Calculated properties

Compound, Symmetry, Method, Formation energy [eV per atom]
C1 N1 Ta1 Ti3, "Imm2, No. 44", PET-OMAD-S (machine-learned potential), -1.0
Ag3 Co2, "R-3m, No. 166", r²SCAN+rVV10, 0.4